Relaxed structures from a DFT study of interstitial H near the interface of Si2N2O on Si(001)

They can include metastable forms and reference structures, such as a clean host or a free molecule. Learned potentials proposed many of the starting structures, and made any amorphous part.

A periodic cell (H9N50O25Si161, net moment 1 μB), relaxed in r2SCAN:
245
Lattice="11.5491 0 0 0 11.5491 0 -0.0578 0.2343 28.0609" pbc="T T T"
O 7.355 7.493 0.119
N 11.317 0.22 0.174
N 3.493 3.333 0.36
Si 9.481 3.906 0.727
Si 6.533 11.478 0.678
Si 1.372 0.331 0.901
Si 5.094 3.7 0.921
Si 5.886 7.638 0.875
Si 1.355 7.776 0.917
Si 9.692 0.097 0.991
Si 10.47 7.816 0.995
Si 2.069 4.027 1.144
Si 1.896 9.815 2.044
Si 5.814 1.815 2.101
Si 9.619 5.877 2.075
Si 5.959 9.651 2.107
Si 5.585 5.715 2.182
Si 9.522 2.064 2.255
Si 9.754 9.681 2.259
Si 1.667 2.092 2.412
Si 1.922 5.989 2.365
Si 7.644 5.831 3.441
Si 3.899 9.776 3.378
Si 3.808 1.932 3.479
Si 7.621 2.003 3.59
Si 11.472 5.792 3.594
Si 7.785 9.634 3.574
Si 0.093 9.764 3.618
Si 11.358 2.058 3.743
Si 3.83 5.948 3.684
Si 3.837 0.066 4.881
Si 7.703 0.051 4.911
Si 3.843 3.902 4.856
Si 7.676 3.957 4.888
Si 7.687 7.721 4.91
Si -0.01 7.783 4.913
Si 3.875 7.917 4.908
Si 11.518 0.094 5.011
Si 11.481 3.968 5.043
Si 5.75 3.965 6.24
Si 1.936 0.1 6.287
Si 5.764 0.086 6.254
Si 9.586 0.074 6.331
Si 1.941 3.927 6.252
Si 9.547 3.965 6.327
Si 1.935 7.815 6.261
Si 5.776 7.829 6.295
Si 9.611 7.777 6.29
Si 1.944 2.034 7.629
Si 5.776 2.041 7.6
Si 1.959 5.86 7.593
Si 5.748 5.87 7.629
Si 1.914 9.729 7.646
Si 9.595 2.029 7.654
Si 9.598 5.871 7.677
Si 9.589 9.704 7.678
Si 5.775 9.751 7.66
Si 7.673 2.044 9.002
Si 0.007 2.055 8.965
Si 3.862 2.062 8.98
Si 0.031 5.846 8.954
Si 3.837 5.855 9.004
Si 7.665 5.87 9.018
Si -0.003 9.73 9.008
Si 3.843 9.749 9.014
Si 7.674 9.755 9.049
Si 0.015 0.154 10.324
Si 0.029 7.758 10.304
Si 3.843 7.79 10.326
Si 3.857 0.168 10.351
Si 7.682 0.159 10.395
Si 3.837 3.944 10.403
Si 7.684 3.941 10.4
Si 0.027 3.955 10.366
Si 7.665 7.799 10.353
Si 9.643 7.771 11.621
Si 1.93 0.215 11.7
Si 9.659 0.181 11.683
Si 9.652 3.952 11.727
Si 1.935 7.799 11.687
Si 5.741 7.771 11.701
Si 5.747 0.173 11.757
Si 5.755 3.925 11.776
Si 1.914 3.956 11.799
Si 9.697 9.731 12.88
Si 1.926 9.793 12.927
Si 9.61 5.899 13.046
Si 5.718 9.727 12.974
Si 9.702 2.053 13.14
Si 1.956 5.919 13.121
Si 5.77 5.858 13.101
Si 1.902 2.053 13.231
Si 5.745 2.059 13.24
Si 7.746 9.659 14.108
Si 3.785 9.739 14.317
Si 0.034 9.849 14.266
Si 7.702 5.831 14.445
Si -0.027 6.008 14.391
Si 7.785 2.049 14.482
Si 3.894 5.859 14.52
Si -0.007 2.065 14.68
Si 3.792 2.054 14.672
Si 7.76 11.488 15.505
Si 7.713 7.866 15.591
Si 3.848 7.866 15.731
Si 0.024 8.015 15.658
Si 3.772 11.521 15.848
Si 7.823 3.958 15.916
Si 0.023 4.2 15.853
Si 11.461 11.507 15.934
Si 3.832 4.044 16.082
Si 5.824 8.563 16.746
Si 5.89 10.908 16.713
Si 9.601 8.244 16.901
Si 1.898 7.86 17.073
Si 1.846 11.105 17.248
Si 9.384 11.14 17.152
Si 5.9 3.685 17.256
Si 9.751 4.435 17.315
Si 1.825 4.627 17.333
O 9.286 1.021 17.998
N 1.718 6.289 18.039
N 1.935 9.439 17.981
N 9.108 9.609 18.038
N 6.065 2.192 18.272
H 10.063 3.367 18.288
Si 9.768 6.584 18.446
O 1.546 3.481 18.503
N 1.943 0.638 18.607
Si 6.147 0.48 18.695
N 6.303 4.674 18.687
O 4.953 7.09 18.678
H 4.143 7.505 19.005
N 8.247 7.15 19.058
Si 1.737 2.174 19.436
Si 8.837 1.436 19.487
Si 6.625 3.217 19.538
Si 8.291 8.841 19.453
Si 5.453 5.833 19.587
N 11.024 7.014 19.644
N 4.858 11.157 19.555
Si 3.32 0.294 19.707
Si 1.119 6.515 19.689
Si 1.666 9.423 19.682
N 7.482 0.453 19.859
H 7.887 6.662 19.873
O 6.814 9.357 19.939
N 3.361 1.979 20.034
N 8.234 2.99 19.98
O 0.091 9.615 20.029
N 4.1 4.979 20.137
N 2.141 7.869 20.324
O 10.099 1.114 20.45
N 2.532 10.586 20.61
Si 10.84 8.37 20.718
Si 5.505 9.978 20.734
Si 4.102 3.302 20.786
N 1.322 5.272 20.807
N 0.775 2.447 20.928
O 5.712 3.022 20.889
O 6.296 6.391 20.916
N 9.223 8.768 20.929
Si 2.966 5.379 21.324
N 4.731 8.541 21.435
Si 7.47 0.312 21.581
Si 10.824 2.012 21.591
Si 8.424 3.237 21.695
O 10.038 3.45 21.795
Si 1.279 3.85 21.806
Si 3.078 8.082 21.822
N 2.985 3.785 21.953
N 5.996 11.116 21.974
H 7.696 4.415 22.146
Si 5.912 7.42 22.147
O -0.026 8.157 22.183
Si 2.41 10.742 22.282
N 8.685 10.951 22.334
N 8.016 1.741 22.492
N 3.036 6.538 22.549
Si 8.68 9.27 22.473
O 3.59 11.697 22.742
N 7.165 8.458 22.762
O 1.058 11.387 22.835
N 2.586 9.221 22.987
Si 5.115 0.298 23.221
N 10.733 1.376 23.217
Si 9.113 0.685 23.409
N 5.139 2.014 23.383
H 6.021 2.506 23.437
N 0.764 4.216 23.46
N 5.361 6.375 23.508
H 6.79 8.815 23.643
Si 11.093 8.054 23.747
Si 0.793 1.041 23.896
O 7.926 6.056 23.889
N 10.516 6.481 23.949
N 9.734 9.115 23.908
N 2.177 2.08 23.99
Si 3.758 5.947 24.033
Si 3.849 2.576 24.318
Si 11.295 5.083 24.445
N 3.469 4.286 24.471
Si 6.511 5.942 24.643
Si 2.192 9.336 24.644
Si 1.861 3.638 24.683
Si 9.194 5.932 24.841
N 0.872 8.2 24.85
N 5.399 11.335 24.817
H 1.793 10.679 24.936
N 8.504 11.544 24.908
N 9.848 4.339 25.032
H 5.222 10.386 25.122
O 6.54 4.43 25.224
Si 9.193 10.013 25.279
N 3.193 6.763 25.442
O 0.545 0.667 25.457
O 3.456 9.277 25.733
O 6.42 7.067 25.823
N 0.648 5.525 25.891
Si 1.494 6.973 25.894
N 4.114 2.052 25.983
Si 5.402 0.947 26.079
N 6.846 1.93 26.149
O 8.054 9.165 26.089
N 9.779 1.72 26.325
O 8.912 6.672 26.262
O 10.386 10.467 26.299
Si 8.243 0.959 26.371
N 1.607 3.219 26.353
Si 9.744 3.413 26.458
Si 10.958 0.454 26.552
Si 6.86 3.597 26.605
Si 7.691 7.688 26.621
Si 3.539 7.937 26.666
Si 2.929 2.423 27.157
Si 0.779 4.408 27.27
N 8.351 3.861 27.377
N 1.973 7.68 27.401
O 5.437 11.628 27.465
O 5.765 4.23 27.572
H 10.013 8.2 27.644
N 10.771 3.966 27.706
O 4.705 8.032 27.746
O 2.402 1.002 27.799
N 8.132 0.275 28.01

A periodic cell (H9N50O25Si161, net moment 1 μB), relaxed in r2SCAN:
245
Lattice="11.5491 0 0 0 11.5491 0 -0.0578 0.2343 28.0609" pbc="T T T"
O 7.345 7.474 0.119
N 11.311 0.225 0.179
N 3.487 3.332 0.364
Si 9.477 3.907 0.727
Si 6.524 11.48 0.68
Si 1.366 0.331 0.903
Si 5.087 3.699 0.926
Si 5.877 7.629 0.875
Si 1.351 7.769 0.916
Si 9.686 0.097 0.994
Si 10.465 7.809 0.998
Si 2.062 4.024 1.146
Si 1.886 9.81 2.044
Si 5.803 1.811 2.108
Si 9.609 5.872 2.082
Si 5.949 9.646 2.103
Si 5.572 5.709 2.191
Si 9.512 2.063 2.258
Si 9.744 9.676 2.258
Si 1.658 2.089 2.418
Si 1.91 5.983 2.37
Si 7.632 5.821 3.448
Si 3.887 9.767 3.379
Si 3.796 1.925 3.487
Si 7.611 1.996 3.595
Si 11.461 5.783 3.601
Si 7.773 9.626 3.572
Si 0.081 9.756 3.62
Si 11.347 2.051 3.748
Si 3.815 5.937 3.693
Si 7.687 0.041 4.913
Si 3.819 0.055 4.886
Si 3.823 3.89 4.87
Si 7.66 3.947 4.898
Si 7.67 7.714 4.912
Si 11.523 7.776 4.918
Si 3.859 7.909 4.913
Si 11.501 0.084 5.015
Si 11.465 3.958 5.052
Si 1.917 0.086 6.295
Si 5.747 0.074 6.258
Si 9.567 0.06 6.336
Si 1.919 3.91 6.271
Si 5.733 3.951 6.251
Si 9.53 3.951 6.339
Si 1.918 7.804 6.267
Si 5.759 7.818 6.299
Si 9.592 7.768 6.294
Si 1.916 2.012 7.649
Si 5.754 2.024 7.61
Si 1.937 5.85 7.602
Si 5.727 5.86 7.635
Si 9.573 2.01 7.665
Si 9.575 5.863 7.683
Si 1.892 9.714 7.656
Si 5.754 9.739 7.667
Si 9.567 9.691 7.686
Si 3.84 2.041 8.993
Si 7.65 2.025 9.014
Si 11.524 2.02 8.991
Si 0.005 5.838 8.96
Si 3.816 5.842 9.011
Si 7.641 5.858 9.024
Si 3.822 9.734 9.023
Si 11.523 9.712 9.019
Si 7.65 9.74 9.058
Si -0.002 7.745 10.321
Si 3.82 7.775 10.336
Si -0.022 0.114 10.363
Si 3.832 0.147 10.368
Si 7.656 0.14 10.41
Si -0.005 3.941 10.361
Si 3.812 3.928 10.408
Si 7.658 3.927 10.405
Si 7.637 7.784 10.363
Si 9.609 7.754 11.64
Si 9.612 0.13 11.726
Si 1.908 0.186 11.724
Si 9.627 3.939 11.727
Si 1.91 7.781 11.696
Si 5.715 7.751 11.716
Si 5.724 0.154 11.775
Si 1.878 3.934 11.787
Si 5.729 3.908 11.783
Si 5.69 9.706 12.994
Si 9.611 9.678 12.955
Si 1.904 9.762 12.959
Si 9.69 2.04 13.13
Si 5.74 5.837 13.116
Si 1.913 5.888 13.111
Si 9.575 5.88 13.058
Si 1.875 2.044 13.231
Si 5.723 2.045 13.251
Si 7.65 9.576 14.228
Si -0.006 9.834 14.28
Si 11.489 5.999 14.396
Si 3.776 9.723 14.351
Si 7.781 2.036 14.466
Si 3.841 5.82 14.507
Si 7.673 5.805 14.466
Si -0.03 2.061 14.683
Si 3.761 2.055 14.675
Si 7.764 11.486 15.506
Si 3.756 7.818 15.723
Si 7.585 7.766 15.742
Si -0.033 8.006 15.671
Si 7.818 3.924 15.917
Si 0.004 4.195 15.859
Si 3.731 11.527 15.851
Si 11.44 11.505 15.937
Si 3.817 4.033 16.105
Si 5.868 11.121 16.681
Si 9.546 8.23 16.911
Si 1.84 7.859 17.088
Si 5.615 7.929 17.121
Si 9.372 11.14 17.168
Si 5.907 3.672 17.27
Si 9.737 4.433 17.325
Si 1.802 4.636 17.341
Si 1.818 11.108 17.262
H 5.743 9.4 17.539
O 9.288 1.019 18.016
N 1.679 6.295 18.042
N 1.906 9.446 17.982
N 9.079 9.609 18.043
N 6.062 2.214 18.316
H 10.054 3.367 18.298
O 1.513 3.49 18.505
Si 9.759 6.589 18.466
O 5.187 7.071 18.457
N 1.929 0.649 18.613
Si 6.142 0.516 18.727
N 6.348 4.673 18.68
N 8.241 7.163 19.081
Si 1.73 2.188 19.438
Si 8.847 1.443 19.505
Si 5.484 5.878 19.501
Si 8.289 8.856 19.474
Si 6.646 3.245 19.56
N 4.856 11.178 19.562
Si 3.316 0.314 19.707
Si 1.103 6.538 19.696
N 11.008 7.033 19.657
Si 1.653 9.438 19.687
N 7.487 0.463 19.875
H 7.883 6.681 19.901
O 6.804 9.37 19.937
N 3.368 2.01 20.005
N 8.249 2.996 20.002
O 0.075 9.644 20.03
N 4.099 5.049 20.053
N 2.095 7.892 20.346
O 10.113 1.129 20.465
N 2.526 10.604 20.61
Si 4.109 3.354 20.729
Si 10.837 8.395 20.727
Si 5.495 9.993 20.737
N 1.323 5.288 20.796
N 0.791 2.463 20.944
O 5.712 3.084 20.899
O 6.263 6.439 20.869
N 9.218 8.788 20.942
Si 2.979 5.423 21.274
N 4.718 8.567 21.433
Si 7.473 0.323 21.597
Si 10.838 2.03 21.607
Si 8.436 3.248 21.715
O 10.049 3.465 21.813
Si 1.306 3.875 21.802
Si 3.066 8.103 21.81
N 3.019 3.832 21.915
N 5.997 11.127 21.978
Si 5.894 7.437 22.128
H 7.704 4.426 22.156
O -0.037 8.186 22.194
Si 2.409 10.756 22.284
N 8.687 10.962 22.349
N 8.021 1.753 22.507
N 3.042 6.555 22.527
Si 8.67 9.28 22.487
O 3.59 11.711 22.739
N 7.155 8.464 22.757
O 1.058 11.402 22.841
N 2.581 9.235 22.989
Si 5.114 0.306 23.225
N 10.737 1.39 23.23
Si 9.117 0.695 23.423
N 5.147 2.019 23.392
H 6.026 2.516 23.432
N 0.78 4.239 23.454
N 5.362 6.38 23.489
H 6.782 8.799 23.647
Si 11.084 8.065 23.756
Si 0.798 1.054 23.904
O 7.927 6.059 23.882
N 10.515 6.488 23.946
N 9.719 9.116 23.923
N 2.18 2.099 23.98
Si 3.756 5.957 24.011
Si 3.854 2.588 24.315
Si 11.297 5.09 24.438
N 3.475 4.297 24.459
Si 6.509 5.953 24.631
Si 2.188 9.345 24.646
Si 1.868 3.655 24.681
Si 9.193 5.935 24.836
N 5.394 11.339 24.821
N 0.865 8.21 24.854
H 1.787 10.687 24.943
N 8.501 11.55 24.918
N 9.851 4.343 25.026
H 5.213 10.391 25.126
O 6.534 4.447 25.228
Si 9.187 10.02 25.292
N 3.189 6.773 25.424
O 0.551 0.685 25.466
O 3.449 9.285 25.74
O 6.417 7.087 25.804
N 0.646 5.529 25.888
Si 1.493 6.977 25.889
N 4.11 2.06 25.982
Si 5.399 0.955 26.078
O 8.055 9.175 26.113
N 6.843 1.939 26.152
N 9.776 1.727 26.328
N 1.61 3.229 26.349
O 8.905 6.675 26.257
O 10.39 10.475 26.3
Si 8.239 0.969 26.378
Si 9.742 3.421 26.455
Si 10.958 0.463 26.555
Si 6.856 3.607 26.606
Si 7.685 7.691 26.621
Si 3.537 7.937 26.66
Si 2.925 2.427 27.156
Si 0.777 4.414 27.269
N 8.349 3.87 27.374
N 1.974 7.672 27.401
O 5.432 11.638 27.466
O 5.763 4.232 27.58
H 10.006 8.187 27.647
N 10.768 3.973 27.705
O 4.702 8.022 27.742
O 2.394 1.007 27.801
N 8.126 0.281 28.014

A periodic cell (H9N50O25Si161, net moment 1 μB), relaxed in r2SCAN:
245
Lattice="11.5491 0 0 0 11.5491 0 -0.0578 0.2343 28.0609" pbc="T T T"
O 7.361 7.475 0.1
N 11.322 0.235 0.17
N 3.498 3.335 0.358
Si 9.489 3.914 0.72
Si 6.538 11.483 0.679
Si 1.378 0.332 0.898
Si 5.1 3.699 0.921
Si 5.899 7.627 0.872
Si 1.358 7.77 0.912
Si 9.697 0.099 0.991
Si 10.475 7.808 0.992
Si 2.074 4.024 1.146
Si 1.896 9.809 2.039
Si 5.814 1.811 2.103
Si 9.622 5.87 2.078
Si 5.962 9.643 2.099
Si 9.524 2.066 2.248
Si 5.589 5.706 2.186
Si 9.754 9.674 2.252
Si 1.67 2.086 2.413
Si 1.921 5.984 2.366
Si 7.645 5.814 3.444
Si 3.898 9.757 3.373
Si 3.807 1.92 3.483
Si 7.623 1.991 3.589
Si 11.472 5.777 3.595
Si 7.785 9.619 3.57
Si 0.091 9.747 3.615
Si 11.357 2.042 3.739
Si 3.828 5.929 3.687
Si 3.829 0.046 4.881
Si 3.831 3.883 4.869
Si 7.67 3.938 4.896
Si 7.68 7.703 4.912
Si 11.532 7.765 4.916
Si 3.867 7.898 4.912
Si 7.696 11.583 4.909
Si 11.51 0.075 5.01
Si 11.474 3.948 5.046
Si 5.742 3.938 6.249
Si 1.925 0.072 6.292
Si 5.756 0.061 6.254
Si 1.925 3.896 6.269
Si 9.54 3.935 6.335
Si 1.924 7.785 6.268
Si 5.767 7.802 6.298
Si 9.603 7.75 6.294
Si 9.577 11.595 6.332
Si 1.92 1.997 7.648
Si 5.761 2.009 7.607
Si 1.936 5.83 7.608
Si 5.735 5.843 7.634
Si 1.898 9.699 7.649
Si 9.581 1.994 7.662
Si 9.586 5.843 7.683
Si 5.761 9.722 7.659
Si 9.575 9.674 7.677
Si 3.846 2.021 8.99
Si 7.658 2.004 9.012
Si 11.528 2.001 8.994
Si 0.008 5.804 8.978
Si 3.82 5.816 9.01
Si 7.65 5.835 9.022
Si 3.828 9.713 9.015
Si 7.658 9.717 9.048
Si 11.528 9.691 9.013
Si 0.003 7.726 10.321
Si 3.825 7.753 10.329
Si -0.018 0.092 10.359
Si 3.836 0.122 10.36
Si 7.66 0.113 10.403
Si -0.006 3.902 10.393
Si 3.815 3.903 10.412
Si 7.667 3.904 10.406
Si 7.644 7.763 10.359
Si 9.614 7.727 11.637
Si 9.614 0.103 11.72
Si 1.912 0.166 11.715
Si 5.718 7.721 11.705
Si 1.917 7.756 11.69
Si 5.728 0.123 11.762
Si 1.891 3.898 11.807
Si 5.738 3.879 11.774
Si 9.614 3.893 11.758
Si 1.907 9.743 12.945
Si 9.623 9.655 12.947
Si 5.692 9.673 12.984
Si 5.751 5.806 13.105
Si 1.923 5.868 13.111
Si 9.576 5.858 13.059
Si 5.729 2.011 13.233
Si 9.654 1.979 13.166
Si 1.888 1.996 13.254
Si 7.662 9.541 14.206
Si 3.768 9.695 14.342
Si 0.006 9.823 14.275
Si 11.498 5.981 14.396
Si 7.732 1.941 14.52
Si 3.854 5.778 14.501
Si 7.676 5.766 14.468
Si 3.8 2.003 14.688
Si 11.513 2.038 14.685
Si 7.659 11.374 15.585
Si 7.585 7.741 15.722
Si 3.791 7.783 15.698
Si 11.49 8.003 15.669
Si -0.005 4.171 15.849
Si 7.817 3.881 15.904
Si 3.83 11.471 15.882
Si 11.415 11.488 15.934
Si 3.809 3.993 16.087
Si 9.531 8.209 16.913
Si 5.854 10.686 16.894
Si 1.835 7.729 17.007
Si 5.65 8.17 17.064
Si 5.893 3.659 17.224
Si 9.35 11.114 17.167
Si 1.842 11.257 17.194
Si 9.731 4.407 17.319
Si 1.797 4.6 17.312
O 9.288 0.999 18.009
N 1.683 6.261 18.036
N 2.105 9.445 17.994
H 3.136 9.421 18.013
N 9.082 9.584 18.051
N 6.079 2.185 18.272
H 10.074 3.346 18.291
O 5.303 7.26 18.438
O 1.484 3.501 18.507
Si 9.758 6.563 18.463
N 1.926 0.675 18.623
N 6.303 4.686 18.627
Si 6.153 0.489 18.728
N 8.255 7.147 19.103
Si 1.723 2.219 19.448
Si 5.502 5.97 19.427
Si 8.85 1.456 19.489
Si 6.642 3.259 19.507
Si 8.29 8.845 19.475
N 4.843 11.198 19.61
Si 3.317 0.357 19.733
Si 1.11 6.53 19.689
N 11.016 7.016 19.651
Si 1.667 9.444 19.739
N 7.496 0.474 19.878
H 7.911 6.668 19.93
O 6.81 9.382 19.938
O 0.073 9.607 19.895
N 3.372 2.057 19.982
N 8.242 3.014 19.97
N 4.108 5.135 20.013
N 2.115 7.902 20.35
O 10.128 1.17 20.447
N 2.5 10.639 20.621
Si 4.126 3.415 20.681
Si 10.839 8.391 20.696
N 1.341 5.306 20.801
O 6.271 6.47 20.834
Si 5.517 10.008 20.765
O 5.716 3.117 20.852
N 9.234 8.805 20.932
N 0.81 2.485 20.957
Si 3.001 5.467 21.261
N 4.73 8.585 21.44
Si 7.495 0.34 21.596
Si 10.841 2.069 21.6
Si 8.43 3.269 21.686
O 10.042 3.499 21.787
Si 1.345 3.894 21.809
Si 3.087 8.123 21.833
N 3.062 3.874 21.892
N 6.028 11.138 21.994
H 7.69 4.443 22.123
Si 5.915 7.445 22.113
O -0.016 8.248 22.165
Si 2.423 10.784 22.303
N 8.718 10.983 22.337
N 8.037 1.774 22.492
N 3.05 6.578 22.535
Si 8.691 9.3 22.481
O 3.616 0.198 22.701
N 7.175 8.478 22.741
O 1.071 11.423 22.854
N 2.606 9.264 23
Si 5.133 0.333 23.224
N 10.749 1.425 23.22
Si 9.134 0.72 23.417
N 5.167 2.043 23.387
H 6.048 2.536 23.449
N 0.806 4.257 23.445
N 5.382 6.385 23.469
H 6.807 8.796 23.64
Si 11.106 8.087 23.734
Si 0.808 1.09 23.901
O 7.946 6.065 23.854
N 10.54 6.506 23.912
N 9.737 9.13 23.912
N 2.197 2.126 23.964
Si 3.778 5.972 24.009
Si 3.872 2.607 24.313
Si 11.319 5.109 24.423
N 3.493 4.315 24.454
Si 6.531 5.962 24.613
Si 1.886 3.679 24.685
Si 2.201 9.365 24.66
Si 9.214 5.955 24.807
N 0.883 8.222 24.839
N 5.393 11.356 24.816
N 8.512 11.568 24.905
N 9.872 4.364 25.007
H 1.794 10.706 24.954
H 5.226 10.405 25.117
O 6.55 4.46 25.216
Si 9.203 10.038 25.282
N 3.211 6.793 25.415
O 0.564 0.715 25.459
O 6.44 7.105 25.776
O 3.46 9.302 25.75
N 0.673 5.536 25.869
Si 1.512 6.989 25.879
N 4.12 2.072 25.976
Si 5.409 0.968 26.079
N 6.853 1.951 26.142
O 8.069 9.193 26.099
O 8.927 6.698 26.224
N 9.786 1.746 26.313
N 1.624 3.239 26.344
O 10.411 10.495 26.279
Si 8.251 0.983 26.373
Si 9.754 3.442 26.44
Si 10.97 0.485 26.55
Si 6.868 3.619 26.598
Si 7.704 7.705 26.605
Si 3.551 7.947 26.664
Si 2.935 2.432 27.155
Si 0.792 4.425 27.265
N 8.362 3.889 27.357
N 1.986 7.678 27.393
O 5.445 11.645 27.461
O 5.769 4.235 27.569
H 10.015 8.191 27.64
N 10.779 3.992 27.689
O 4.722 8.021 27.734
O 2.402 1.009 27.788
N 8.139 0.288 28.002

A periodic cell (H9N50O25Si161, charge -1), relaxed in r2SCAN:
245
Lattice="11.5491 0 0 0 11.5491 0 -0.0578 0.2343 28.0609" pbc="T T T"
O 7.357 7.471 0.098
N 11.33 0.234 0.166
N 3.505 3.343 0.357
Si 9.497 3.913 0.716
Si 6.541 11.491 0.675
Si 1.385 0.341 0.889
Si 5.105 3.705 0.921
Si 5.892 7.634 0.857
Si 1.37 7.773 0.901
Si 9.704 0.101 0.981
Si 10.482 7.81 0.986
Si 2.076 4.03 1.136
Si 1.903 9.814 2.031
Si 5.819 1.817 2.105
Si 9.626 5.873 2.074
Si 5.966 9.647 2.091
Si 9.529 2.066 2.248
Si 5.586 5.716 2.182
Si 9.761 9.677 2.245
Si 1.674 2.094 2.408
Si 1.924 5.987 2.361
Si 7.647 5.821 3.44
Si 3.903 9.762 3.369
Si 3.81 1.924 3.482
Si 7.628 1.996 3.589
Si 11.476 5.782 3.596
Si 7.789 9.622 3.563
Si 0.097 9.754 3.609
Si 11.363 2.049 3.739
Si 3.828 5.934 3.687
Si 3.832 0.049 4.876
Si 3.834 3.888 4.867
Si 7.673 3.945 4.892
Si 7.685 7.71 4.907
Si 11.538 7.774 4.913
Si 3.87 7.904 4.908
Si 7.7 11.585 4.905
Si 11.515 0.081 5.007
Si 11.478 3.954 5.047
Si 5.759 0.066 6.25
Si 5.745 3.944 6.247
Si 1.931 0.075 6.287
Si 9.58 0.052 6.328
Si 1.93 3.902 6.271
Si 9.542 3.944 6.334
Si 1.93 7.794 6.266
Si 5.771 7.81 6.295
Si 9.606 7.759 6.291
Si 1.928 1.997 7.645
Si 5.763 2.014 7.604
Si 1.944 5.839 7.608
Si 5.737 5.85 7.634
Si 9.581 2.001 7.66
Si 9.587 5.852 7.682
Si 1.902 9.705 7.653
Si 5.763 9.73 7.66
Si 9.577 9.683 7.682
Si -0.015 1.999 8.984
Si 3.851 2.025 8.991
Si 7.657 2.011 9.01
Si 0.011 5.815 8.971
Si 3.826 5.826 9.014
Si 7.652 5.847 9.024
Si -0.018 9.698 9.015
Si 3.832 9.721 9.02
Si 7.657 9.73 9.052
Si -0.003 7.732 10.32
Si 3.828 7.763 10.336
Si -0.021 0.097 10.362
Si 3.841 0.13 10.37
Si 7.657 0.126 10.409
Si 0.006 3.905 10.368
Si 3.826 3.909 10.412
Si 7.668 3.912 10.4
Si 7.638 7.776 10.361
Si 9.605 7.752 11.641
Si 9.611 0.109 11.729
Si 1.911 0.166 11.719
Si 9.632 3.89 11.726
Si 5.72 7.742 11.723
Si 1.912 7.765 11.688
Si 5.729 0.13 11.784
Si 1.893 3.902 11.798
Si 5.745 3.886 11.787
Si 9.588 5.849 13.015
Si 1.894 9.744 12.95
Si 5.691 9.687 13.017
Si 9.584 9.671 12.975
Si 5.752 5.818 13.115
Si 1.927 5.871 13.102
Si 9.654 1.997 13.158
Si 1.888 2.006 13.251
Si 5.74 2.021 13.256
Si 7.646 9.576 14.274
Si -0.016 9.838 14.271
Si 7.71 5.747 14.431
Si 11.491 5.995 14.364
Si 3.753 9.712 14.35
Si 7.754 1.901 14.529
Si 3.849 5.811 14.51
Si 3.794 1.992 14.687
Si 11.508 2.041 14.675
Si -0.016 7.998 15.643
Si 7.645 7.691 15.707
Si 3.782 7.812 15.719
Si 7.535 11.398 15.679
Si -0.005 4.196 15.827
Si 7.828 3.871 15.878
Si 3.745 11.463 15.906
Si 11.393 11.501 15.935
Si 3.81 4.002 16.082
Si 9.57 8.223 16.899
Si 5.711 8.104 16.995
Si 5.608 10.531 17.048
Si 1.846 7.876 17.067
Si 9.311 11.134 17.14
Si 5.911 3.654 17.214
Si 1.779 11.116 17.24
Si 9.733 4.423 17.304
Si 1.788 4.654 17.309
H 4.402 9.883 17.872
O 9.319 1.013 18.009
N 1.677 6.31 18.019
N 1.808 9.449 17.964
N 9.091 9.588 18.039
N 6.112 2.177 18.252
H 10.075 3.356 18.269
O 5.343 7.237 18.391
O 1.451 3.522 18.475
Si 9.769 6.586 18.452
N 1.911 0.669 18.598
N 6.316 4.675 18.62
Si 6.147 0.483 18.743
N 8.26 7.152 19.089
Si 1.707 2.221 19.395
Si 5.515 5.972 19.4
Si 8.864 1.454 19.485
Si 6.648 3.247 19.499
Si 8.287 8.852 19.462
N 11.018 7.048 19.644
Si 3.308 0.37 19.708
Si 1.114 6.565 19.671
Si 1.632 9.468 19.671
N 4.88 11.334 19.753
N 7.521 0.467 19.88
N 3.35 2.087 19.929
H 7.929 6.673 19.921
O 6.802 9.392 19.931
N 8.247 3.011 19.974
N 4.113 5.144 19.985
O 0.063 9.67 20.058
N 2.104 7.924 20.328
O 10.133 1.177 20.459
Si 4.115 3.424 20.64
N 2.509 10.639 20.588
Si 10.834 8.401 20.718
O 5.703 3.11 20.834
N 1.345 5.324 20.777
O 6.264 6.48 20.822
Si 5.52 10.035 20.773
N 0.808 2.504 20.936
N 9.213 8.783 20.938
Si 3.006 5.482 21.232
N 4.728 8.606 21.443
Si 7.52 0.331 21.595
Si 10.852 2.083 21.596
Si 8.434 3.265 21.684
O 10.044 3.507 21.801
Si 1.349 3.913 21.775
Si 3.073 8.139 21.793
N 3.066 3.888 21.871
N 6.079 11.109 22.042
H 7.681 4.43 22.128
Si 5.91 7.459 22.095
O -0.033 8.184 22.184
Si 2.426 10.784 22.261
N 8.752 10.98 22.339
N 8.049 1.771 22.499
N 3.058 6.591 22.509
Si 8.688 9.295 22.478
N 7.172 8.475 22.748
O 3.633 11.715 22.71
O 1.087 11.437 22.838
N 2.577 9.264 22.975
Si 5.148 0.317 23.226
N 10.764 1.436 23.224
Si 9.152 0.72 23.411
N 5.184 2.03 23.392
H 6.059 2.534 23.389
N 0.816 4.266 23.436
N 5.384 6.39 23.46
H 6.773 8.833 23.617
Si 11.096 8.07 23.743
Si 0.823 1.091 23.89
O 7.949 6.056 23.862
N 10.532 6.493 23.936
N 9.732 9.118 23.92
N 2.215 2.124 23.961
Si 3.777 5.98 23.98
Si 3.889 2.613 24.298
N 3.505 4.32 24.438
Si 11.321 5.099 24.423
Si 6.526 5.969 24.605
Si 2.189 9.364 24.629
Si 1.901 3.678 24.66
Si 9.21 5.937 24.82
N 0.878 8.217 24.841
N 5.392 11.354 24.831
H 1.772 10.695 24.949
N 8.523 11.565 24.905
N 9.875 4.348 25.015
H 5.189 10.412 25.138
O 6.549 4.469 25.225
Si 9.209 10.033 25.28
N 3.208 6.786 25.404
O 0.573 0.723 25.455
O 3.455 9.3 25.723
O 6.437 7.112 25.771
N 0.659 5.545 25.881
Si 1.511 6.988 25.872
N 4.133 2.089 25.973
Si 5.413 0.977 26.075
N 6.862 1.954 26.146
O 8.083 9.192 26.117
O 8.918 6.68 26.239
N 9.792 1.737 26.324
N 1.636 3.252 26.33
O 10.419 10.491 26.28
Si 8.256 0.978 26.366
Si 9.762 3.431 26.444
Si 10.98 0.48 26.54
Si 6.876 3.623 26.596
Si 7.703 7.703 26.601
Si 3.553 7.95 26.639
Si 2.944 2.445 27.142
Si 0.796 4.427 27.254
N 8.37 3.884 27.362
N 1.993 7.68 27.387
O 5.44 11.664 27.468
O 5.786 4.24 27.579
H 10.022 8.184 27.635
N 10.79 3.978 27.695
O 4.719 8.035 27.72
O 2.408 1.025 27.785
N 8.141 0.288 28.004
